Simulation summary

Compound & System & Functional & Remark & Adsorption energy (negative if bound) [eV] \\
\hline
EtI adsorbed on bare α-MoO3(010) & molecular adsorption, coverage 0.77 nm⁻² & RPBE-D3//r2SCAN+rVV10 & not checked against measurements & -0.32 \\